Computed values

- interstitial H near the interface in model 2 of a-SiO$_{2}$ on a-InGaZnO$_{4}$, depth of 4.0 Å in amorphous SiO$_{2}$ from interface 2, 1 O neighbor(s) in charge state +1, 1 Si neighbor(s) in charge state -1: r2SCAN (remark: one site in one model; one charge is only metastable; the same calculation in HSE06 missed its lab check) E$_{t}$ − E$_{v}$ (0/-1), a-InGaZnO$_{4}$ 1.67 eV
- oxygen vacancy near the a-Al$_{2}$O$_{3}$/a-InGaZnO$_{4}$ interface, interface 2, depth 1.6 Å into a-InGaZnO$_{4}$, CN(In) = 2, CN(Zn) = 2: TASK (remark: one site in one model; one charge is only metastable; the glass itself may hold the carrier; includes a wider rearrangement of the stack; not converged with the cell's size; a lower structure may be missing; the same calculation in HSE06 missed its lab check) E$_{t}$ − E$_{v}$ (+2/+1), a-InGaZnO$_{4}$ 2.50 eV
- oxygen vacancy near the a-HfO$_{2}$/a-InGaZnO$_{4}$ interface, 2.4 angstroms inside the InGaZnO$_{4}$ (amorphous) from interface 1: HSE06 (remark: one site in one model; one charge is only metastable; the glass itself may hold the carrier; includes a wider rearrangement of the stack; a lower structure may be missing; this method missed its lab check) E$_{t}$ − E$_{v}$ (+2/+1), a-InGaZnO$_{4}$ 3.58 eV, E$_{t}$ − E$_{v}$ (+2/0), a-InGaZnO$_{4}$ 2.98 eV